DFT results

Calculations on the Zr + Lu system (two neutral atoms in free space) (lowest-lying state found, measured from the free-atom dissociation limit) with scalar-relativistic ωB97M-V (remark: not checked against measurements) yield a V(r = 0.8 Å) of 573.3 eV, a V(r = 0.9 Å) of 349.3 eV, a V(r = 1 Å) of 215.4 eV, a V(r = 1.1 Å) of 135.0 eV, a V(r = 1.2 Å) of 86.09 eV and a V(r = 1.3 Å) of 55.40 eV.